We ran HSE06 on AgReO4 in I41cd (remark: doubtful: it relaxed to a cell whose proportions differ from the given one's by over 8%) and found that its mean electron effective mass is 2.38 electron masses. We ran r2SCAN on CuHg2InS4 in Cm (-3.6% biaxial strain in the (100) plane) and found that its volume is 22.5 Å³ per atom.